## BaSc2As2 (I4/mmm)
r2SCAN results
formation energy: -1.26 eV per atom